First-principles data

SevenNet-l3i5 (machine-learned potential) gives TaNbMo2 [P4/mmm, no. 123] a polycrystalline shear modulus in the Voigt-Reuss-Hill approximation of 48.36 GPa, a Hill Young's modulus EH of 135.4 GPa, a C11 of 291.9 GPa, a C12 of 194.2 GPa, a C13 of 193.3 GPa and a C33 of 290.5 GPa.